Calculated properties

Calculations on NaGaBr<sub>2</sub> (P4/mmm) with r²SCAN+rVV10 yield an energy above hull of 119 meV/atom, a cohesive energy of 2.90 eV/atom and a density of 3.75 g/cm³.
Calculations on RbCeSn<sub>2</sub>Br<sub>8</sub> (P-1) with r²SCAN+U yield a mean electron mass of 26.00 m_e.
With DFT-r2SCAN, we obtain for Ca<sub>2</sub>YRuO<sub>6</sub> (Pc) an energy above hull of 13 meV/atom, a cohesive energy of 5.89 eV/atom and a density of 4.82 g/cm³.
Calculations on Cs2Mg3H8 (C2/m) with DFT-r2SCAN yield a nearest neighbours (Mg–H) of 1.92 Å and a nearest neighbours (Cs–H) of 2.81 Å.